Si₃₆N₂₂C₂₈H₅₄ model of a-SiCN:H at 39 at% H, reaction Si-C + H2O → Si-OH + H-C of one molecule with one Si-C bond, unreacted molecule beside one 1.92 Å bond chosen for a low-energy saddle point, where the attacked Si has 2 N and 2 C neighbours and the leaving C has 1 H and 3 Si, its other bonds lying at 93°, 102° and 146° to this one; r²SCAN+rVV10 (remark: the glass is a bond-switching model); atoms-in-molecules (AIM) charge on the Si undergoing attack: 2.87 e; partial charge (Bader) on the leaving C: -2.11 e; QTAIM charge of the molecule's O atom: -1.24 e; Bader charge on the transferred H atom: 0.61 e
low-k organosilicate glass (SiCOH) with a 2:3 CH3:Si ratio (Si₂₇C₁₈O₄₅H₅₄ supercell), reaction Si-O + H2S → Si-SH + H-O of one molecule with one Si-O bond, in the transition state, for a 1.63 Å bond chosen as representative, where the Si under attack is bound to 3 O and 1 C and the departing O to 2 Si at 148° to the bond; r²SCAN+rVV10 (remark: the glass is a bond-switching model); atoms-in-molecules (AIM) charge on the Si undergoing attack: 3.00 e; partial charge (Bader) on the leaving O: -1.53 e; QTAIM charge of the molecule's S atom: -0.51 e; Bader charge on the transferred H atom: 0.59 e